DFT results

Q: What does r2SCAN give for Mg3PN (#167)?
A: The energy above hull is 0.0 meV/atom, the cohesive energy is 3.55 eV/atom and the density is 2.72 g/cm³.

Q: What does r2SCAN+rVV10 give for Cs2HgBr (Cmcm)?
A: The computed band gap with spin-orbit coupling is 0.00 eV.

Q: What does r2SCAN give for LaScW2C3 (#8)?
A: The permittivity at 633 nm (ε1) is -0.13 and the permittivity at 633 nm (ε2) is 14.

Task: estimate the r2SCAN result for YAuOTe (#67).
Answer: electron mass (along a) 0.36 m_e, electron mass (along c) 0.68 m_e and electron mass (along b) 1.6 m_e

Task: estimate the r2SCAN+rVV10 result for C18H18O2S2 (#14).
Answer: volume 9.7 Å³/atom

Q: What does r2SCAN give for CsYTe3O8 (R-3)?
A: The energy above hull is 0.0 meV/atom, the cohesive energy is 4.46 eV/atom, the density is 5.37 g/cm³ and the formation energy with spin-orbit coupling is -1.807 eV/atom.

Q: What does r2SCAN give for CeTl2Sn (#123)?
A: The electrons per atom (filled shells, Tl 6p) is 1.7, the band centre from the Fermi level (filled shells, Tl 6p) is -2.85 eV, the electrons per atom (filled shells, Sn 5s) is 1.4, the band centre from the Fermi level (filled shells, Sn 5s) is -6.85 eV, the electrons per atom (filled shells, Sn 5p) is 2.4 and the band centre from the Fermi level (filled shells, Sn 5p) is -2.18 eV.

Q: What does r2SCAN give for Ti2FeAl2 (#141)?
A: The Curie temperature is 13 K, the mean field temperature is 20 K, the Curie Weiss temperature is 20 K and the magnon bandwidth is 36 meV.

Task: estimate the r2SCAN result for Np2N (P-3m1).
Answer: reflectance (450 nm) 49 %, reflectance (550 nm) 50 %, reflectance (633 nm) 51 % and reflectance (650 nm) 51 %

Task: estimate the r2SCAN+rVV10 result for NH4Sn(HPO4)F (#62).
Answer: mean Bader basin volume (N) 14.5 Å³, mean Bader basin volume (H) 2.2 Å³, mean Bader basin volume (Sn) 22.2 Å³, mean Bader basin volume (P) 2.8 Å³, mean Bader basin volume (O) 15.8 Å³ and mean Bader basin volume (F) 15.6 Å³

Task: estimate the r2SCAN result for WPtCu (#129).
Answer: bulk modulus 242 GPa

Q: What does r2SCAN+U give for epidote (Ca2FeAl2Si3O12(OH))?
A: The electrons per atom (filled shells, Si 3p) is 0.9, the band centre from the valence band top (filled shells, Si 3p) is -4.65 eV, the electrons per atom (filled shells, O 2p) is 5.2 and the band centre from the valence band top (filled shells, O 2p) is -3.01 eV.

Q: What does r2SCAN give for Sc4FeRh (C2/c)?
A: The volume is 19.9 Å³/atom.

Task: estimate the r2SCAN result for MgPd5Al6 (#65).
Answer: nearest neighbours (Pd–Al) 2.58 Å and nearest neighbours (Mg–Al) 2.74 Å

Task: estimate the r2SCAN result for SrMgSi (#194).
Answer: computed least direct gap 0.70 eV

Q: What does r2SCAN + spin-orbit coupling give for V6Fe5Ni (#71)?
A: The magnetic anisotropy constant is 0.082 MJ/m³, the magnetic anisotropy energy is 0.0065 meV per magnetic atom and the spin magnetisation is 0.09 T.

Task: estimate the r2SCAN result for ScPtGe (#62).
Answer: interband ε2 (3 eV) 13 and interband ε2 (5 eV) 9.9

Q: What does r2SCAN give for Sr2(OH)2IBr (#8)?
A: The computed least direct gap is 4.62 eV and the computed band gap with spin-orbit coupling is 4.47 eV.

Q: What does r2SCAN give for Rb2Rh(NO3)5·H2O (P-1)?
A: The elastic constant (C45) is -1.0 GPa, the elastic constant (C46) is -0.7 GPa and the elastic constant (C56) is 1.5 GPa.

Q: What does r2SCAN give for Ba8SrCa2 (#12)?
A: The magnetisation is 0.003 T and the spin polarisation at Fermi level is -6 %.

Task: estimate the r2SCAN result for the 237Np Mössbauer spectrum of NpGa4 (Imma).
Answer: isomer shift against NpAl2 (Np) 16 mm/s

Task: estimate the r2SCAN result for Gd3YV4O16 (#21).
Answer: net magnetic moment 0.29 μB/atom

Task: estimate the r2SCAN+rVV10 shifted to the HSE06 gap result for PdTeCl2 (P-1).
Answer: refractive index at long wavelengths 3.00, electronic permittivity 8.99, refractive index at 589 nm 4.00, birefringence at long wavelengths 0.375, birefringence at 589 nm 0.703 and onset of direct absorption at 1 per μm 1.96 eV

Task: estimate the r2SCAN result for Ba2PbF8 (#8).
Answer: gap slope with pressure -16.0 meV/GPa, computed gap slope with log volume 0.59 eV, computed least direct gap slope with log volume -0.19 eV and hydrostatic bulk modulus 36.8 GPa

Task: estimate the HSE06 result for V3S4 (trivanadium tetrasulfide) (#12).
Answer: computed least direct gap 0.41 eV

Task: estimate the r2SCAN result for Mg3HfZr3 (#176).
Answer: electrons outside the atoms per formula unit 0.03

Task: estimate the r2SCAN result for La2PuS5 (#62).
Answer: field gradient Vzz (La) 7.77 ×10²¹ V/m², field gradient's asymmetry (La) 0.09, quadrupole coupling size (La) 38.7 MHz and highest NQR line (La) 8.28 MHz

Task: estimate the r2SCAN+rVV10 result for Tl4SnSe3 (#140).
Answer: states at the Fermi level 0.004 per eV per atom

Task: estimate the r2SCAN+rVV10 result for Ba2CuAuP2 (#187).
Answer: resistivity times mean free path along worst axis 182 ×10⁻¹⁶ Ω m²

Task: estimate the r2SCAN result for MgPd5Se (P4/mmm).
Answer: elastic constant (C11) 193 GPa, elastic constant (C12) 113 GPa, elastic constant (C13) 118 GPa, elastic constant (C33) 180 GPa, elastic constant (C44) 60.7 GPa and elastic constant (C66) 65.1 GPa

Q: What does r2SCAN+U give for MnF2 (Pbcn)?
A: The largest spin moment within a sphere is 4.23 μB, the mean spin splitting in the top 1 eV of filled states is 0.029 eV, the mean spin splitting in the bottom 1 eV of empty states is 0.012 eV and the best other order less best altermagnet is 4.8 meV per magnetic atom.
Measurements on MnF2 (rutile, P42/mnm) find an ordered moment of 5 μB (for Mn).

Task: estimate the r2SCAN result for grandidierite MgAl3SiO6(BO3).
Answer: electron mass (along a) 0.49 m_e, electron mass (along c) 0.52 m_e and electron mass (along b) 0.54 m_e